{"formula": "V2MoO8", "case": "sheet, +0.5% uniaxial strain along a shortest lattice vector", "xc": "r2SCAN", "remark": "doubtful", "electron affinity [eV]": 7.2}
{"formula": "Mo3S4Se2", "case": "free-standing 2D crystal", "xc": "PBE", "remark": "doubtful", "electron affinity [eV]": 4.1}
{"formula": "SnSe", "case": "free-standing 2D crystal, strained +2% along both in-plane axes", "xc": "PBE", "remark": "doubtful: the k-points may have missed a band edge, or a crossing of bands", "electron affinity [eV]": 3.5}
{"formula": "Sb4Se3Te3", "case": "sheet", "xc": "revTPSS", "remark": "doubtful", "electron affinity [eV]": 4.4}
{"formula": "PtS2", "case": "free-standing 2D crystal", "xc": "r2SCAN", "electron affinity [eV]": 4.6}
{"formula": "InI", "case": "free-standing 2D crystal", "xc": "PBE", "electron affinity [eV]": 2.7}
{"formula": "Mg2SnBr6", "case": "free-standing 2D crystal, strained +1.6% along both in-plane axes", "xc": "PBEsol", "electron affinity [eV]": 3.5}
{"formula": "SnPtS2Se2", "case": "sheet, +1.6% biaxial strain in its plane", "xc": "optB88-vdW", "electron affinity [eV]": 5.0}
{"formula": "MnTiCl6", "case": "free-standing 2D crystal, strained +2.4% along both in-plane axes", "xc": "r2SCAN", "electron affinity [eV]": 5.8}
{"formula": "Sb2Te3", "case": "free-standing 2D crystal", "xc": "LDA", "electron affinity [eV]": 4.5}
{"formula": "Hf2S2SeTe", "case": "free-standing 2D crystal, strained +2.4% along both in-plane axes", "xc": "r2SCAN", "remark": "doubtful", "electron affinity [eV]": 4.7}
{"formula": "ordered In0.5Ga0.5S", "case": "free-standing 2D crystal, strained +2% along both in-plane axes", "xc": "LDA", "remark": "doubtful", "electron affinity [eV]": 4.6}
{"formula": "MoW3S2Se6", "case": "sheet, +2% biaxial strain in its plane", "xc": "HSE06@PBE", "remark": "doubtful", "electron affinity [eV]": 3.7}
{"formula": "SnSeTe", "case": "free-standing 2D crystal", "xc": "r2SCAN", "remark": "doubtful", "electron affinity [eV]": 5.6}
{"formula": "TiS2", "case": "sheet", "xc": "PBE", "electron affinity [eV]": 5.7}
{"formula": "PbSiCS", "case": "free-standing 2D crystal", "xc": "PBEsol", "remark": "doubtful", "electron affinity [eV]": 3.9}
{"formula": "ordered InSe0.5S0.5", "case": "free-standing 2D crystal", "xc": "PBEsol", "remark": "doubtful", "electron affinity [eV]": 4.4}
{"formula": "BiSbSeTe2", "case": "sheet, +0.5% biaxial strain in its plane", "xc": "PBE", "remark": "doubtful", "electron affinity [eV]": 4.4}
{"formula": "InS", "case": "sheet, on the lattice of InSe", "xc": "LDA", "electron affinity [eV]": 5.5}
{"formula": "GeTe", "case": "free-standing 2D crystal, strained +1% along both in-plane axes", "xc": "PBEsol", "electron affinity [eV]": 3.5}
{"formula": "GeSe", "case": "free-standing 2D crystal, strained -3% along both in-plane axes", "xc": "PBE", "electron affinity [eV]": 3.6}
{"formula": "SnPt2SSe5", "case": "sheet, +1% uniaxial strain in its plane, at right angles to a shortest lattice vector", "xc": "PBEsol", "remark": "doubtful", "electron affinity [eV]": 4.6}
{"formula": "GaTe", "case": "free-standing 2D crystal", "xc": "PBEsol", "electron affinity [eV]": 3.8}
{"formula": "ZrSe2", "case": "free-standing 2D crystal, uniaxial ε = +2.4% along the shortest lattice translation", "xc": "PBE", "electron affinity [eV]": 5.1}